According to LAK, Al1 As1 Ga1 N1 (space group P3m1, trigonal) (-3% biaxial strain in the (0001) plane, other dimensions held) (remark: doubtful: it includes the strain energy of another functional's geometry) has an energy relative to the unstrained cell of 45.54 meV/atom.

According to PBEsol, Al2CS (space group R3m) (+1% uniaxial strain along [1-100]) has an energy relative to the unstrained cell of 0.901 meV/atom and a uniaxial stress, positive in tension of 1.887 GPa.

According to MACE-MPA-0 (machine-learned potential), the strontium manganese iron oxide Sr2MnFeO6 (space group P4/mmm, tetragonal) (+1.6% biaxial strain in the (100) plane, other dimensions held) has an energy relative to the unstrained cell of 6.010 meV/atom and a mean in-plane stress, positive in tension of 4.905 GPa.

At the PET-MAD-S 1.6 (machine-learned potential) level, the potassium tantalum niobium oxide K2TaNbO6 (space group P4mm, tetragonal) (+1.5% uniaxial strain along [100]) shows an energy relative to the unstrained cell of 2.641 meV/atom and a uniaxial stress, positive in tension of 4.331 GPa.

According to PET-OMAD-S (machine-learned potential), a freestanding sheet of Br1 Cl1 Ge4 P2 (+6% uniaxial strain in its plane, at right angles to a shortest lattice vector) has an energy relative to the unstrained cell of 6.921 meV/atom and a uniaxial stress, positive in tension of 1.726 N/m.

According to MACE-MPA-0 (machine-learned potential), Heusler MgNi2In (+1.5% biaxial strain in the (001) plane) has an energy relative to the unstrained cell of 1.908 meV/atom and a mean in-plane stress, positive in tension of 1.414 GPa.

According to r2SCAN, ordered W0.75Mo0.25O3 (space group I4mm, tetragonal) (+1.6% uniaxial strain along [001]) has an energy relative to the unstrained cell of 1.144 meV/atom and a uniaxial stress, positive in tension of 1.815 GPa.

At the MEAM (force field) level, intermetallic Co4Pd (space group Cmcm, orthorhombic) (+1.5% uniaxial strain along [100]) shows an energy relative to the unstrained cell of 2.498 meV/atom and a uniaxial stress, positive in tension of 4.396 GPa.

According to PBE, Sr2ZnBi2 (space group Ibam) (+2.4% uniaxial strain along [001]) has an energy relative to the unstrained cell of 2.551 meV/atom and a uniaxial stress, positive in tension of 0.994 GPa.

According to PBEsol, the indium gallium aluminum nitride In4Ga3AlN8 (space group P3m1, trigonal) (-1% biaxial strain in the (11-20) plane) has an energy relative to the unstrained cell of 2.479 meV/atom and a mean in-plane stress, positive in tension of -2.885 GPa.

According to Stillinger-Weber (force field), ordered Cd0.5Hg0.5Se (space group P-4m2, tetragonal) (+1% biaxial strain in the (001) plane) has an energy relative to the unstrained cell of 1.327 meV/atom and a mean in-plane stress, positive in tension of 0.753 GPa.

According to SevenNet-l3i5 (machine-learned potential), Ge1 Ni3 Pt1 Si3 (space group Pm, monoclinic) (+1.5% uniaxial strain along [001]) has an energy relative to the unstrained cell of 0.829 meV/atom and a uniaxial stress, positive in tension of 1.329 GPa.

According to PBE, Ge1 Sn2 Te3 (space group P-3m1, trigonal) (+2.4% uniaxial strain along [1-100]) has an energy relative to the unstrained cell of 3.123 meV/atom and a uniaxial stress, positive in tension of 1.420 GPa.

According to LDA, Ca2 Cd1 Ge1 O5 (space group Pmm2, orthorhombic) (+4.5% shear strain between [100] and [001]) has an energy relative to the unstrained cell of 0.728 meV/atom and a shear stress of 0.284 GPa.

At the PBE level, ordered Mg0.5Zn0.5O (space group R3m, rhombohedral) (+2% biaxial strain in the (10-10) plane) shows an energy relative to the unstrained cell of 5.465 meV/atom and a mean in-plane stress, positive in tension of 3.652 GPa.

At the MACE-MPA-0 (machine-learned potential) level, ordered MnTe0.5Se0.5 (space group R-3m, rhombohedral) (+1.5% shear strain between [11-20] and [0001]) shows an energy relative to the unstrained cell of 0.488 meV/atom and a shear stress of 0.474 GPa.

According to rigid-ion Morse (force field), ordered Mg0.625Zn0.375O (space group R3m, rhombohedral) (-2.25% biaxial strain in the (0001) plane) has an energy relative to the unstrained cell of 11.41 meV/atom and a mean in-plane stress, positive in tension of -9.022 GPa.

According to PBE+D3(BJ), Sb2SSeTe (space group R3m) (-0.75% biaxial strain in the (0001) plane) has an energy relative to the unstrained cell of 0.928 meV/atom and a mean in-plane stress, positive in tension of -0.714 GPa.

According to CHGNet 0.3.0+D3(BJ) (machine-learned potential), As2Se3 (space group C2/m) (-1% uniaxial strain along [001]) (remark: doubtful: it relaxed to a cell whose proportions differ from the given one's by over 8%) has an energy relative to the unstrained cell of 0.108 meV/atom and a uniaxial stress, positive in tension of -0.107 GPa.

At the SevenNet-0 (machine-learned potential) level, Ag1 As2 Cu1 S2 (space group Pmn2_1, orthorhombic) (-3% biaxial strain in the (010) plane, other dimensions held) shows an energy relative to the unstrained cell of 13.44 meV/atom and a mean in-plane stress, positive in tension of -3.497 GPa.

According to PBE, Al1 As1 Ga1 Sb1 (space group P3m1, trigonal) (-1.6% uniaxial strain along [0001]) has an energy relative to the unstrained cell of 2.483 meV/atom and a uniaxial stress, positive in tension of -1.810 GPa.

At the PBEsol level, SnSiC2 (space group P3m1) (-2.25% biaxial strain in the (0001) plane) shows an energy relative to the unstrained cell of 17.80 meV/atom and a mean in-plane stress, positive in tension of -10.12 GPa.

At the PBEsol level, eta-AuSn4 (space group Ccce) (-1.5% biaxial strain in the (001) plane) (remark: doubtful) shows an energy relative to the unstrained cell of 4.137 meV/atom.

According to SevenNet-l3i5+D3(BJ) (machine-learned potential), Se5 Te1 (space group C2, monoclinic) (-3% biaxial strain in the (010) plane) has an energy relative to the unstrained cell of 7.011 meV/atom and a mean in-plane stress, positive in tension of -1.400 GPa.